Al2GaN2As in I-4m2, tetragonal | hybrid DFT (HSE06) (remark: doubtful: it includes the strain energy of another functional's geometry) | E_form: -0.56 eV/atom
InTi3C in Cmmm, orthorhombic | r2SCAN+D3(BJ) | atomic volume: 15.5 Å^3/atom